{"compound": "diamond cubic Si", "space_group": "Fd-3m", "system": "interstitial Os, charge 0, spin 1, about Td symmetry, nucleus: Si with 4 Si at 2.35 to 2.36 Å, 5.95 Å from the atom with the most spin, mean of 12 alike", "method": "r²SCAN on HSE06 geometries", "net spin on the atom (in its Voronoi cell) [electrons]": 0.008}